[MACE-MPA-0 (machine-learned potential)] CuNbPtW in Pmm2, #25, at p = 4 GPa: volume = 14.9 Å³/atom
[PET-OMAD-S (machine-learned potential)] BaSrHgGe in F-43m, on the lattice of BaSrHgSn: longitudinal speed of sound in a polycrystal = 2.639 km/s, transverse speed of sound in a polycrystal = 1.576 km/s, elastic Debye temperature = 161.2 K